Simulation summary

formula & symmetry & case & theory & remark & result \\
\hline
amorphous Al2SiO5 & - & one Ne atom, at one cell's lowest site, centred 2.49 Å from the nearest atom of the undisturbed glass, closest contact Ne to O 2.69 Å & r²SCAN+rVV10 & not checked against measurements; a learned potential made the glass; bonds of the glass change; counted from a lower form of the glass & solution energy E$_{sol}$ (gas-phase reference, negative = bound) 0.01 eV; zero-point energy correction to the solution energy 0.03 eV \\
TiN & Fm-3m & Sb on Ti's site, rich limits set by the pure elements or spontaneous vacancies, ignoring other compounds & r²SCAN & not checked against measurements & solution energy of Sb under Ti-rich conditions, relative to bulk Sb 7.54 eV; solution energy of Sb under N-rich conditions, relative to bulk Sb 5.32 eV \\